[rev-vdW-DF2] reaction Rh(CH3CH(CH2)CH3)F2* → Rh(CH3CH(CH2)CH3)F* + F* on Al/Rh-terminated RhAl(110) (remark: further bonds break past the saddle): Rh-F separation at the saddle point for the dissociating bond = 2.50 Å, TS imaginary mode frequency with a frozen slab (absolute value) = 104 cm-1, net atomic Bader charges summed over the adsorbate in the transition state = -1.60 e, ΔZPE‡ (forward) = -0.04 eV
[rev-vdW-DF2] RhF6* + B* -> RhF5* + BF* on Rh (111): Rh-F separation at the saddle point for the dissociating bond = 1.89 Å, F–B distance in the transition state, forming bond = 2.81 Å, TS imaginary mode frequency with a frozen slab (absolute value) = 39 cm-1, net atomic Bader charges summed over the adsorbate in the transition state = -0.96 e, ΔZPE‡ (forward) = -0.01 eV